Calculated properties

a-InGaZnO (In:Ga:Zn = 2:3:1), In atom (bonded to 5 O at 2.02 to 2.20 Å), defect-free, melt-quenched sample 4 / LAK on r2SCAN geometries (remark: such values missed their lab check, which had only other elements; a learned potential made the glass; the sign means little, as η is near 1) / ¹¹⁵In quadrupolar coupling constant C_Q: -175 MHz
amorphous ternary oxide containing indium and gallium in a mole ratio of 2 to 1, In atom (bonded to 5 O; 3.21 Å from the defect) at interstitial H (charge -1; as H on metal; nearest metals Ga at 1.7 Å, In at 1.9 Å, In at 2.9 Å, In at 3.2 Å and Ga at 3.6 Å) / LAK on r2SCAN geometries (remark: such values missed their lab check, which had only other elements; a learned potential made the glass; usually not the lowest form at this charge) / ¹¹⁵In quadrupolar coupling constant C_Q: 265 MHz
reaction WOCl4(g) + 2/3 CH3CH2OH(g) → W(s) + 1/3 CO2(g) + CO(g) + 4 HCl(g) / ωB97M(2) with measured sublimation enthalpies (remark: the same calculation in ωB97M-V missed its lab check) / enthalpy of reaction at 298 K: 2.65 eV
polar orthorhombic (Pca21) ZrO2 with Al on 6.25% of the cation sites and Cl on 3.12% of the anion sites, stress-free, one quasi-random Zr30Al2O62Cl2 cell, single domain, axis 1 the long one and 3 along the polarization as counted from fluorite / r2SCAN+rVV10 (remark: not checked against measurements) / elastic tensor component C11: 288 GPa / elastic tensor component C22: 363 GPa / elastic tensor component C33: 363 GPa / elastic tensor component C23: 119 GPa / elastic tensor component C13: 77 GPa / elastic tensor component C12: 111 GPa
gaseous Rh(MeCp)(cod), name: (1,5-cyclooctadiene)(methylcyclopentadienyl)rhodium / binary-encounter-Bethe (BEB) theory on G0W0 levels//ωB97X-D3(BJ) (remark: not checked against measurements) / total electron impact ionisation cross-section at 50 eV: 43.7 Å² / total electron impact ionisation cross-section at 70 eV: 45.5 Å² / total electron impact ionisation cross-section at 100 eV: 43.9 Å² / total electron impact ionisation cross-section at 200 eV: 34.5 Å² / total electron impact ionisation cross-section at 500 eV: 20.1 Å² / total electron impact ionisation cross-section at 1000 eV: 12.2 Å²
Ti₂AlN [P6₃/mmc], Li_Ti center / RPBE on r2SCAN geometries (remark: not checked against measurements) / heat of solution of lithium (references: bulk Li and bulk Ti): 1.65 eV
ScAl₇N₈ [Cm], Arᵢ center, ordered phase of the alloy / r2SCAN with HSE06 band edges (remark: the carriers may be the host's own; a lower state may be missing; a further charge may be stable) / lowest thermodynamically stable charge state: 0.00 e
FeF3(01-12) at its fivefold site, reaction Fe* + F* + SiBr4(g) → FeBr* + SiFBr3(g) at a top Fe atom (originally bonded to 5 F), 1.33 nm² cell / r2SCAN+rVV10 (remark: not checked against measurements; a state may be metastable) / ΔE_uptake of the ligand: -0.82 eV